DFT results

adsorbed CH3CHCHC(CH3)O on Al-terminated θ-CuAl2(001) was studied in optB88-vdW//rev-vdW-DF2 (remark: the same calculation in rev-vdW-DF2 missed its lab check on binding energies), where its harmonic free energy of adsorption at 10 Pa and 200 °C equals -1.00 eV, its harmonic free energy of adsorption at 10 Pa and 300 °C equals -0.70 eV and its harmonic free energy of adsorption at 10 Pa and 400 °C equals -0.40 eV.
the aqueous cleavage of the Si-Si bond of Si(SiH3)2(OH)-SiH3 (a cluster model of silicon) by HF with HCl (3 further explicit waters, etchant at 1 mol/L, its parts already together, associative path) was studied in ωB97M-V/SMD//B3LYP-D4 (remark: this method missed its lab check), where its reactant-complex free energy at 25 °C, referenced to the free reactants equals 15.2 kJ/mol, its G(TS1) − ΣG(isolated reactants) at 25 °C (Si–F bond formation and 2 H transfers) equals 73.4 kJ/mol, its free energy ΔG of the reaction intermediate referenced to infinitely separated reactants (adduct, 25 °C) equals 68.7 kJ/mol, its ΔG(TS2) vs. separated reactants (Si–Si cleavage, 2 H transfers, 25 °C) equals 117.0 kJ/mol and its free energy of the product complex with respect to the isolated reactants at 25 °C equals -91.5 kJ/mol.
Within rev-vdW-DF2, the band of the O-H stretch of hydrogen-bonded OH bonded to Si (the lower in wavenumber of 2 such; one mode per cell) at the reacting site before the step O-H* + SiMe3(NMe2) → O-SiMe2(NMe2)* + CH4 on amorphous SiO2 with 4.1 OH per nm² (1.5 nm² cell) (remark: not checked against measurements; one small patch, and a learned potential made the glass) is found to have a surface-normal component of the infrared intensity per cell of 0.0 km/mol.
An O atom (bonded to 2 In and 1 Zn; 3.25 Å from the defect) at an O vacancy holding one H (charge +1; as H on metal; the missing O was bonded to 3 In and 1 Zn; nearest metals Zn at 1.8 Å, In at 2.2 Å, In at 2.4 Å, In at 2.6 Å and In at 3.2 Å) in amorphous In-Ga-Zn oxide (In:Ga:Zn = 2:1:2) was studied in LAK on r2SCAN geometries (remark: such values missed their lab check; a learned potential made the glass), where its ¹⁷O quadrupole coupling C_Q (eQV_zz/h) equals 3.27 MHz.
one Zr atom on free-standing graphene with a four-atom hole (one C and its three neighbours) whose 6 rim atoms each carry one H (at the transition state for passing through) was studied in r2SCAN+rVV10, where its atom-to-midplane distance of the sheet equals 0.00 Å, its Bader charge on the Zr atom equals 1.44 e, its Hirshfeld moment on Zr equals 0.14 μB, its total magnetic moment equals 0 μB, its minimum Zr–H separation equals 2.12 Å and its minimum Zr–C separation equals 2.20 Å.
A C_i center in beta-silicon nitride (total spin moment of 1 μB in the +1 charge state and 2 μB in the 0 charge state, with a metastable structure in the +1 charge state) was studied in DFT (r2SCAN) (remark: a lower electronic state was found; such energies were too low in their lab check), where its E_em^vert (e⁻ capture, initial q = +1) equals 1.92 eV and its vertical valence-band-to-defect transition energy, initial charge +1 equals 3.07 eV.
a single Mo adatom on W(100) was studied in transition-state theory on r2SCAN+rVV10 (remark: this method missed its lab check on barriers; the slab's magnetism may be an artefact), where its per-path rate constant for hopping in the direction with the second-lowest barrier at 25 °C equals 1.2e-27 s⁻¹, its per-path rate constant for hopping in the direction with the second-lowest barrier at 100 °C equals 1.1e-19 s⁻¹, its per-path rate constant for hopping in the direction with the second-lowest barrier at 250 °C equals 1.3e-10 s⁻¹ and its per-path rate constant for hopping in the direction with the second-lowest barrier at 400 °C equals 1.4e-05 s⁻¹.
Within PBE0-D3(BJ), the gas-phase reaction SiMe3(OMe) + NH3 → SiMe3(NH2) + MeOH is found to have a magnitude of the imaginary frequency at the transition state of 654 cm^-1, a length of the N-H bond being cleaved at the first-order saddle point of 1.163 Å, a length of the Si-O bond being cleaved at the first-order saddle point of 2.147 Å, an O···H separation in the TS structure for the nascent bond of 1.314 Å and a Si···N separation in the TS structure for the nascent bond of 1.893 Å.